Simulation summary

Q: What does r2SCAN give for Ag1 Ba1 Ga1 Zn2 in I4mm, tetragonal?
A: The mass per unit volume is 6.548 g/cm3, the avg. NN distance r_NN is 2.779 Å, the a-axis length is 4.583 Å, the lattice parameter c is 10.76 Å, the mean interatomic distance between zinc and its 4 nearest neighbouring atoms is 2.638 Å and the mean interatomic distance between silver and its 4 nearest neighbouring atoms is 2.697 Å.

Task: estimate the HSE06 result for In1 O6 Sc1 Zn3 in R3m, rhombohedral (at 2 GPa).
Answer: calculated E_g (direct) 3.091 eV

Task: estimate the r2SCAN result for Rb2AlH5 in P4/mmm.
Answer: mass per unit volume 2.428 g/cm3, avg. NN distance r_NN 2.036 Å, a-axis length 6.107 Å, lattice parameter c 3.722 Å and average distance from the Rb site to its 10 nearest neighbors 2.917 Å

Q: What does PBEsol give for Cu4 S2 Te2 Ti1 in Fmm2, orthorhombic?
A: The incompressibility is 74 GPa.

Q: What does HSE06+D3(BJ) give for ZnF2 (zinc(II) fluoride) in R-3m, rhombohedral?
A: The calculated energy band gap is 6.25 eV.
In the lab, ZnF2 (P42/mnm) shows a band gap of 7.0 eV.

Q: What does r2SCAN0 give for Al1 Cd1 Cu1 S3 in Cm, monoclinic?
A: The calculated E_g (direct) is 2.890 eV.

Task: estimate the PET-OMAD-S (machine-learned potential) result for TaPt2Cu in I4/mmm.
Answer: C44 110.2 GPa, isotropic Poisson ratio (VRH) 0.333, isotropic aggregate V_P 4.460 km s⁻¹, speed of sound (shear waves, polycrystal) 2.231 km s⁻¹ and Debye temperature derived from elastic moduli 304.9 K

Task: estimate the r2SCAN+D3(BJ) result for S5 Se3 Zr4 in Cm, monoclinic.
Answer: average distance from the Zr site to its 6 nearest neighbors 2.632 Å

Q: What does HSEsol give for Al1 F6 Sr1 in Fm-3m, cubic?
A: The frequency of the lowest Γ-point optical mode (negative values denote imaginary frequencies) is 38.70 1/cm.

Q: What does HSE06+D3(BJ) give for Hf3 S3 Se1 Te2 in P31m, trigonal (+3.38% shear, axes [11-20] and [0001])?
A: The calculated E_g (direct) is 1.554 eV, the E_strained − E_unstrained is 1.318 meV per atom and the shear component of the stress tensor is 0.492 GPa.

Task: estimate the HSE06 result for As2 Cu1 Hg2 O8 in P-1, triclinic.
Answer: formation energy -0.94 eV atom⁻¹

Task: estimate the M05 result for Br2 I2 In2 Pb1 in C2/m, monoclinic ((100) biaxial strain, ε = +0.8%).
Answer: calculated energy band gap 2.95 eV

Q: What does rev-vdW-DF2 give for S1 Te4 Zn5 in R3m, rhombohedral (remark: doubtful: it includes the strain energy of another functional's geometry)?
A: The formation energy is -0.47 eV atom⁻¹.

Q: What does PET-OMat-S (machine-learned potential) give for Ag1 La2 Sc1 in P4mm, tetragonal?
A: The formation energy is -0.11 eV atom⁻¹.

Task: estimate the PBEsol result for Ag3 In1 La2 in Cm, monoclinic.
Answer: frequency of the lowest Γ-point optical mode (negative values denote imaginary frequencies) 55.83 1/cm, electron-phonon coupling strength λ 0.497 and electron mean free path (EMFP) at 300 K 3.632 nm

Q: What does LDA give for Al2 B2 Ga1 N5 in Imm2, orthorhombic (at 4 GPa)?
A: The calculated E_g (direct) is 2.896 eV.